Simulation summary

In experiments on Nb3Cl7 (Cmce), the density is 3.78 g/cm³. Within r2SCAN+rVV10, Nb$_3$Cl$_7$ (niobium chloride) (No. 8) is found to have a density ρ of 3.66 g/cm³, an energy above the lowest-energy combination of other phases of 77 meV atom⁻¹ and an atomisation energy per atom of 4.48 eV/atom. Within DFT-r2SCAN, BaCdTl (P63/mmc) is found to have a density ρ of 7.46 g/cm³, an atomisation energy per atom of 2.16 eV/atom and a density of states at the Fermi energy of 0.58 per eV per atom. Within r2SCAN+U, Li$_2$Mn$_3$F$_{12}$ (lithium manganese fluoride) (No. 148) is found to have a density ρ of 3.69 g/cm³ and an energy above the lowest-energy combination of other phases of 24 meV atom⁻¹. Within r2SCAN+rVV10, rhombohedral Pb$_2$ScTaO$_6$ is found to have a density ρ of 9.12 g/cm³ and an atomisation energy per atom of 6.24 eV/atom. VFeP (vanadium iron phosphide) (No. 62) was studied in DFT-r2SCAN, where its density ρ equals 6.77 g/cm³, its energy above the lowest-energy combination of other phases equals -77 meV atom⁻¹, its atomisation energy per atom equals 4.95 eV/atom and its density of states at the Fermi energy equals 0.23 per eV per atom. Within DFT-r2SCAN, Mg2Zr7Pt (P4/mmm) is found to have a density ρ of 6.59 g/cm³, an energy above the lowest-energy combination of other phases of 73 meV atom⁻¹, an atomisation energy per atom of 5.08 eV/atom and a density of states at the Fermi energy of 1.01 per eV per atom. intermetallic ThPdSn (No. 62) (no spin) was studied in DFT-r2SCAN, where its density ρ equals 10.67 g/cm³, its atomisation energy per atom equals 5.29 eV/atom and its density of states at the Fermi energy equals 0.566 per eV per atom. Within r2SCAN+rVV10, Cs$_2$SnI$_4$ (cesium tin iodide) (No. 64) is found to have a density ρ of 4.17 g/cm³, an energy above the lowest-energy combination of other phases of 31 meV atom⁻¹ and an atomisation energy per atom of 2.80 eV/atom.